{"formula": "Re", "sg": "P6_3/mmc", "case": "I1 stacking fault on (0001)", "xc": "PBEsol on r2SCAN geometries", "remark": "not checked against measurements", "fault energy per unit area [mJ/m²]": 62.6}
{"formula": "the intrinsic stacking fault on (111) in a random fcc Cu0.75Au0.25 alloy", "case": "without segregation", "xc": "RPBE on r2SCAN geometries", "remark": "the same calculation in r2SCAN missed its lab check", "stacking fault energy (SFE) [mJ/m²]": 36.9}